According to LAK on r2SCAN geometries, an O atom (bonded to 4 Zn at 1.94 to 1.98 Å) in amorphous Ga-Zn oxide (Ga:Zn = 1:5) (defect-free, quenched sample 4) (remark: such values missed their lab check; a learned potential made the glass) has a nuclear quadrupole coupling constant C_Q of ¹⁷O of -1.79 MHz.
According to DD-r2SCAN, C replacing La (C_La) in hexagonal lanthana (net spin 2 μB at charge -3 and 1 μB at charge -4) (remark: the same atoms are lower as another defect; such barriers missed their lab check, and real ones can be far lower) has an E_b (Marcus), electron capture, q = -3 of 0.00 eV.
At the binary-encounter-Bethe (BEB) theory on G0W0 levels//ωB97X-D3(BJ) level, gaseous CF2Br (name: bromodifluoromethyl radical) (remark: this method missed its lab check) shows a total electron-impact ionization cross section at the peak of 7.71 Å².
According to r2SCAN, near-interfacial H_i defect in an a-HfO2/a-Al2O3 stack (1.1 Å into the amorphous Al2O3 from interface 1, bonded to 1 O at charge +1, bonded to 1 Al + 1 Hf at charge -1, Fermi level at the VBM of amorphous HfO2, against H2 molecules) (remark: one site in one model; its depth differs with its charge; not checked against measurements) has a formation energy of the defect with charge q = +1 of -2.08 eV.
At the BEEF-vdW on rescaled rev-vdW-DF2 geometries level, Pt-for-N substitution at one site 2.1 Å below the TiN(100) surface (remark: the same calculation in rev-vdW-DF2 missed its lab check on pure metals) shows a replacement energy of N by Pt, with solid Pt as the Pt source and gaseous NH3 minus 3/2 H2 as the N reservoir of 5.75 eV and a segregation energy relative to the equivalent site 4.3 Å below the surface (negative if this site is favored) of -0.34 eV.
At the HSE06 level, an H interstitial defect near the HfO2–GaAs(110) interface (1.9 Å into the GaAs from interface 2, the lower (110) face of GaAs against HfO2, bonded to 1 As + 1 Ga at charge +1, bonded to 1 Ga at charge -1) (remark: one site in one model; includes a wider rearrangement of the stack; not converged with the cell's size; its depth differs with its charge; this method missed its lab check) shows a (+1/-1) charge transition level above the VBM of GaAs of 0.52 eV, a (+1/-1) charge transition level below the CBM of GaAs of 0.73 eV, a (+1/-1) charge transition level above the VBM of amorphous HfO2 of 3.65 eV and a (+1/-1) charge transition level below the CBM of amorphous HfO2 of 1.91 eV.
According to harmonic transition-state theory on r2SCAN+rVV10//rev-vdW-DF2, the reaction Ru(cymene)(chd)* + O* → Ru(cyclo[CH2CHCHCHCHCH])(cymene)* + OH* on Ru(0001) precovered with 7.5 O per nm² (1.59 nm² cell, chd: 1,3-cyclohexadiene, cymene: p-cymene) (remark: the same calculation in rev-vdW-DF2 missed its lab check on clean surfaces' barriers; includes a transfer of charge that depends on the cell, and is probably overstated; may be too fast, as any rise to the separated fragments isn't counted) has a log10 of the forward rate constant in site⁻¹ s⁻¹ at 200 °C and unit coverages of 8.0, a log10 of the forward rate constant in site⁻¹ s⁻¹ at 300 °C and unit coverages of 8.8 and a log10 of the forward rate constant in site⁻¹ s⁻¹ at 400 °C and unit coverages of 9.3.
At the binary-encounter-Bethe (BEB) theory on G0W0 levels//ωB97X-D3(BJ) level, gaseous NbF5(NMe3) (name: pentafluoro(trimethylamine)niobium) (remark: not checked against measurements) shows a total electron-impact ionization cross section at the peak of 20.1 Å² and an electron kinetic energy at the ionisation cross-section peak (E_peak) of 98 eV.